Simulation summary

formula; symmetry; case; theory; remark; result
CHCCHCO* → CHCCH* + CO* on Rh(100); -; -; rev-vdW-DF2; -; "C-C distance in the transition state (breaking bond) 1.88 Å; magnitude of the transition state's imaginary frequency (rigid slab) 421 cm-1; net Bader charge on the adsorbate in the transition state -0.68 e; zero-point correction to the forward barrier -0.07 eV"
a single Mg adatom on Si(100)-(2×1), with one OH and one H on each dimer, and every OH on the same side of the row; -; -; transition-state theory on PBEsol; "the same calculation in r2SCAN+rVV10 missed its lab check on barriers; the adatom is only metastable, as it can react with the surface; the prefactor is assumed, and may be tenfold off"; "rate per path of hopping in the easiest direction (25 °C) 290000 s⁻¹; rate per path of hopping in the easiest direction (100 °C) 1.1e+07 s⁻¹; rate per path of hopping in the easiest direction (250 °C) 7.2e+08 s⁻¹; rate per path of hopping in the easiest direction (400 °C) 7.9e+09 s⁻¹"
PtH3F3 + BH3 → PtH4F2 + BH2F (gas-phase ligand exchange); -; -; ωB97X-D3(BJ); "a species has a lower, rearranged form; a species is a high-lying triplet, not what would really form"; "reaction entropy at 298 K and 1 bar 18.3 J/(mol K); zero-point contribution to the reaction enthalpy -3.3 kJ/mol"
4H-SiC; P63mc; vacancy of C next to interstitial H, on the quasi-cubic site of C, net spin 1 μB at charge 0 and 0 μB at charge -1; r2SCAN; -; "mass-weighted displacement ΔQ between the charge states (0/-1) 1.40 amu^½ Å; largest displacement of an atom between the charge states (0/-1) 0.14 Å"
MgAl2O4 (amorphous); -; one Ar atom, lowest-energy interstitial site of one cell, centre 2.45 Å from the nearest pristine host atom, shortest contact with the host Ar···Al 2.56 Å; PBE0-D3(BJ) on r2SCAN+rVV10 geometries; "not checked against measurements; a learned potential made the glass"; solution energy (from the free gas, negative if bound) 1.78 eV
(-111)-oriented β-ZrF4 surface; -; ligand transfer F* + SOCl2 → Cl* + SOFCl, which hands Cl to a top Zr atom (originally bonded to 6 F), surface area of 1.80 nm² per cell; ωB97M-V//r2SCAN+rVV10; "r2SCAN+rVV10 missed its lab check on barriers; the barrier may be largely the molecule's release from another site"; "activation barrier (from the adsorbed state) 1.55 eV; transition-state energy (relative to the separated reactants) 0.73 eV; reverse barrier (from the adsorbed products) 0.04 eV"
NH2 on the clean TiO2-terminated tetragonal SrTiO3(001) surface; -; not dissociated, surface concentration 0.83E14 cm-2; rev-vdW-DF2//r2SCAN+rVV10; "not checked against measurements; the real surface's reconstruction is left out"; adsorption energy (negative if bound) -1.23 eV
α-Al2O3; -; (Hf_Al–Zr_Al) defect complex, charge +1, spin 1/2, about C3 symmetry, nucleus: Al with 6 O at 1.81 to 2.01 Å, 3.65 Å from the atom with the most spin, mean of 3 alike; HSE06; the isotropic part lacks core polarization; "isotropic ²⁷Al hyperfine coupling a 3.19 MHz; axial ²⁷Al hyperfine coupling b (A∥ = a + 2b) 0.38 MHz"
H-terminated In0.25Ga0.75N(0001) apart from the reaction site; -; "reaction Mg(C5H5)2(g) + NH2* → NH(MgC5H5)* + C5H6(g) (exchange with a surface group; the two bonds swap partners) at a surface Ga atom, 3/4 ML H, with an H-terminated Ga neighbour, 1.11 nm² supercell"; HSE06-D3(BJ)//r2SCAN+rVV10; "not checked against measurements; a barrierless path may exist; a higher saddle may lie on the way; one random arrangement of the alloy; the saddle covers only a later part of the step; the saddle covers only part of the step"; reverse barrier (from an intermediate) 1.29 eV
GaN(10-10) with NH2 on all top-layer Ga sites and H on all top-layer N sites, one per site; -; recoil ejection of Ga(NH2) from the surface, 12.65 eV center-of-mass recoil of Ga(NH2) along the outward normal, with its Ga atom 2.47 Å below the highest atom and 3 Ga-N bonds to the substrate, cell area 0.99 nm², T = 0 K, one trajectory; r2SCAN molecular dynamics; may be off, as the trajectory didn't conserve energy well; "kinetic energy of the Ga(NH2) along the normal (at 10.3 fs) 11.17 eV; kinetic energy of the Ga(NH2) along the normal (at 20.8 fs) 8.55 eV; kinetic energy of the Ga(NH2) along the normal (at 32.8 fs) 5.91 eV; kinetic energy of the Ga(NH2) along the normal (at 47.8 fs) 3.73 eV; kinetic energy of the Ga(NH2) along the normal (at 68.8 fs) 2.09 eV; kinetic energy of the Ga(NH2) along the normal (at 97.3 fs) 0.80 eV"
aqueous-phase Si-Si bond-breaking reaction of HF with Si(OH)3-Si(GeH3)3 (a model compound for SiGe); -; 3 additional explicit water molecules, 1 M etchant, associative pathway, not the lowest path found; PBE0-D3(BJ)/SMD//B3LYP-D4; this method missed its lab check; Gibbs energy barrier at 25 °C (largest rise from the reactants or any minimum reached first) 61.5 kJ/mol
the aqueous cleavage of the B-N bond of B(NH2)(OH)-NHB(NH2)2 (a cluster model of boron nitride) by water; -; 3 further explicit waters, in pure water, associative path; LC-ωPBE-D3(BJ)/SMD//B3LYP-D4; "this method missed its lab check; the change with temperature is unreliable"; "log10 of the Eyring rate per bond in s⁻¹ (80 °C, in pure water) -0.3; log10 of the Eyring rate per bond in s⁻¹ (160 °C, in pure water) 0.3"